DFT results

Calculations on PS2 [C2] with rev-vdW-DF2 (remark: doubtful: it relaxed to a cell whose proportions differ from the given one's by over 8%) yield a theoretical E_g (direct) of 2.036 eV.

Calculations on Al4Cu5Ni [P3m1] with HISS yield a magnetic moment of 0.12 μ_B/atom.

With r2SCAN, we obtain for Ni7Ge [P-6m2] (remark: doubtful) an isotropic shear modulus μ (Hill approximation) of 80.78 GPa, a VRH-averaged elastic modulus E of 214.5 GPa, an elastic stiffness constant C11 of 337.6 GPa, an elastic stiffness constant C12 of 143.1 GPa, an elastic stiffness constant C13 of 141.8 GPa and an elastic stiffness constant C33 of 341.2 GPa.

Calculations on LiRbTeBr4Cl2 [C2] (on the lattice of CsLiTeBr4Cl2) with DD-r²SCANH yield a theoretical band gap of 4.50 eV.